Calculations on the (11-20) ordered In0.5Ga0.5Te surface in R-3m (6.4 Å slab) with vdW-DF-cx yield a work function Φ of 4.31 eV.
Calculations on a sheet of TaSTe in R3m (3L) with LDA (VWN) yield an electronic density of states near the Fermi level (within about 0.2 eV) of 0.997 states/eV per atom.
Calculations on the (001) surface of MnP-type PtGe in Pnma (12.1 Å film) with r2SCAN meta-GGA yield a mean distance to the closest neighbouring atom of 2.483 Å, a film thickness t from the outermost nuclear positions of 11.35 Å and a closest atom–atom distance of 2.445 Å.
Calculations on the (001) YbH2 surface in Pnma (9.8 Å slab) with HSE06 hybrid DFT (remark: 4f levels left out) yield a calculated minimum direct band gap of 3.826 eV.
With DFT (PBEsol), we obtain for Pb on the In site (Pb_In) in ordered InGa0.5Al0.5O3 in P-6m2 (sublattice concentration 1/6) a unit-cell parameter a of 3.316 Å, a unit-cell parameter c of 12.06 Å, a ⟨dNN⟩ (dopant site, 6-fold coordination) of 2.323 Å and a per-atom volume change ΔV/V0 of 2.078 %.
Calculations on SnHf2O6 in C222 with DFT (PBEsol) yield an enthalpy of formation of -2.64 eV per atom.
Calculations on the (0001) hcp Ru surface in P63/mmc (4.3 Å slab) with DFT (PBEsol) yield a specific surface energy of 2.92 J m⁻².
Calculations on WRu3O8 in P2/m with DFT (PBEsol) yield an electronic density of states near the Fermi level (within about 0.4 eV) of 0.639 states/eV per atom.